Computed values

We ran r2SCAN+rVV10 on K$_{2}$AuGa (R3m) and found that its shear modulus is 3 GPa and its Young's modulus is 8 GPa.